Calculated properties

Within r2SCAN, In substituting for Al (site 2 of 2) in MgZr12Al3 [P4/mmm, #123] (1 in every 6 substituted) is found to have a ΔE_sub of 0.08 eV.

Within optPBE-vdW, Nb substituting for Ta (next to 12 Cr, 3 Hf and 1 Ta) in HfTa2Cr8Al [P3m1] (1 in 6) (remark: doubtful: it includes the strain energy of another functional's geometry) is found to have a ΔE_sub of 0.20 eV.

Within r2SCAN, Cu substituting for Cd (site 1 of 2) in Mg5Cd3S8 [P-4, #81] (1 in every 6 substituted) is found to have a ΔE_sub of 1.94 eV.

Br substituting for Se in BaAg2SiSe2Te2 [Fmm2, #42] (1 in every 8 substituted) was studied in LDA (remark: doubtful: it includes the strain energy of another functional's geometry), where its ΔE_sub equals 0.00 eV.